Calculated properties

r2SCAN+rVV10 gives Ba2AlTe4 (space group P2_1/m, monoclinic) an electric field gradient (EFG) Vzz at aluminum nuclei of 1.93 ×10²¹ V/m², a η of the EFG at Al of 0.36, a magnitude of e²qQ/h at the Al site of 6.84 MHz and a highest Al NQR frequency of 2.00 MHz.
DFT-r2SCAN predicts that GaSbO3 (space group Cc) has an electric field gradient (EFG) Vzz at gallium nuclei of -5.69 ×10²¹ V/m², a η of the EFG at Ga of 0.43, a magnitude of e²qQ/h at the Ga site of 23.5 MHz, a highest Ga NQR frequency of 12.1 MHz, an electric field gradient (EFG) Vzz at antimony nuclei of -34.9 ×10²¹ V/m² and a η of the EFG at Sb of 0.10.
DFT-r2SCAN gives LaYMg2Au4 (space group R-3m, rhombohedral) an electric field gradient (EFG) Vzz at lanthanum nuclei of -4.91 ×10²¹ V/m², a η of the EFG at La of 0.00, a magnitude of e²qQ/h at the La site of 24.5 MHz, a highest La NQR frequency of 5.24 MHz, an electric field gradient (EFG) Vzz at yttrium nuclei of -2.41 ×10²¹ V/m² and a η of the EFG at Y of 0.00.
DFT-r2SCAN gives Au2CuGa (space group Amm2) an electric field gradient (EFG) Vzz at copper nuclei of -1.06 ×10²¹ V/m², a η of the EFG at Cu of 0.66, a magnitude of e²qQ/h at the Cu site of 5.63 MHz, a highest Cu NQR frequency of 3.01 MHz, an electric field gradient (EFG) Vzz at gallium nuclei of -3.55 ×10²¹ V/m² and a η of the EFG at Ga of 0.89.
DFT-r2SCAN predicts that Ca2AgAu7 (space group P-4m2, tetragonal) has an electric field gradient (EFG) Vzz at calcium nuclei of 2.57 ×10²¹ V/m², a η of the EFG at Ca of 0.07, a magnitude of e²qQ/h at the Ca site of 2.54 MHz, a highest Ca NQR frequency of 0.544 MHz, an electric field gradient (EFG) Vzz at silver nuclei of 5.92 ×10²¹ V/m² and a η of the EFG at Ag of 0.00.
DFT-r2SCAN gives Fe2Ni (space group Cmcm, orthorhombic) an electric field gradient (EFG) Vzz at nickel nuclei of 5.36 ×10²¹ V/m², a η of the EFG at Ni of 0.03, a magnitude of e²qQ/h at the Ni site of 21.0 MHz and a highest Ni NQR frequency of 10.5 MHz.
r2SCAN+rVV10 predicts that CsBiN (space group C2/m, monoclinic) has an electric field gradient (EFG) Vzz at cesium nuclei of 6.56 ×10²¹ V/m², a η of the EFG at Cs of 0.47, a magnitude of e²qQ/h at the Cs site of 0.544 MHz, a highest Cs NQR frequency of 0.114 MHz, an electric field gradient (EFG) Vzz at bismuth nuclei of -85.5 ×10²¹ V/m² and a η of the EFG at Bi of 0.00.
r2SCAN+rVV10 gives C15H11ClO2 (space group P2_1, monoclinic) an electric field gradient (EFG) Vzz at chlorine nuclei of 34.7 ×10²¹ V/m², a η of the EFG at Cl of 0.12, a magnitude of e²qQ/h at the Cl site of 68.5 MHz and a highest Cl NQR frequency of 34.3 MHz.
DFT-r2SCAN predicts that La7Ru2Ag2 (space group Imm2, orthorhombic) has an electric field gradient (EFG) Vzz at ruthenium nuclei of -6.66 ×10²¹ V/m², a η of the EFG at Ru of 0.84, a magnitude of e²qQ/h at the Ru site of 74.1 MHz and a highest Ru NQR frequency of 20.1 MHz.
DFT-r2SCAN gives FrAm(SeO4)2 (space group P-1, triclinic) an electric field gradient (EFG) Vzz at francium nuclei of 14.5 ×10²¹ V/m², a η of the EFG at Fr of 0.15, an electric field gradient (EFG) Vzz at selenium nuclei of -5.91 ×10²¹ V/m² and a η of the EFG at Se of 0.04.
DFT-r2SCAN predicts that NiPd2Te4 (space group C2/m, monoclinic) has an electric field gradient (EFG) Vzz at nickel nuclei of -3.42 ×10²¹ V/m², a η of the EFG at Ni of 0.63, a magnitude of e²qQ/h at the Ni site of 13.4 MHz, a highest Ni NQR frequency of 7.13 MHz, an electric field gradient (EFG) Vzz at palladium nuclei of 1.35 ×10²¹ V/m² and a η of the EFG at Pd of 0.56.
DFT-r2SCAN gives Li4Au2CdAl (space group P-4m2) an electric field gradient (EFG) Vzz at cadmium nuclei of -1.67 ×10²¹ V/m², a η of the EFG at Cd of 0.00, an electric field gradient (EFG) Vzz at aluminum nuclei of 0.40 ×10²¹ V/m², a η of the EFG at Al of 0.00, a magnitude of e²qQ/h at the Al site of 1.41 MHz and a highest Al NQR frequency of 0.422 MHz.
DFT-r2SCAN gives Ti6BBi2 (space group P-62m, hexagonal) an electric field gradient (EFG) Vzz at boron nuclei of -0.64 ×10²¹ V/m², a η of the EFG at B of 0.00, a magnitude of e²qQ/h at the B site of 0.624 MHz, a highest B NQR frequency of 0.312 MHz, an electric field gradient (EFG) Vzz at bismuth nuclei of 9.51 ×10²¹ V/m² and a η of the EFG at Bi of 0.00.
r2SCAN+rVV10 gives Rb4YNp3S8 (space group R-3m, rhombohedral) an electric field gradient (EFG) Vzz at yttrium nuclei of 2.00 ×10²¹ V/m² and a η of the EFG at Y of 0.00.
DFT-r2SCAN gives K2NaPO4 (space group I-4, tetragonal) an electric field gradient (EFG) Vzz at oxygen nuclei of 8.15 ×10²¹ V/m², a η of the EFG at O of 0.23, a magnitude of e²qQ/h at the O site of 5.04 MHz and a highest O NQR frequency of 1.50 MHz.
DFT-r2SCAN gives BiCuOTe (space group P4/nmm, tetragonal) an electric field gradient (EFG) Vzz at tellurium nuclei of 9.60 ×10²¹ V/m² and a η of the EFG at Te of 0.00.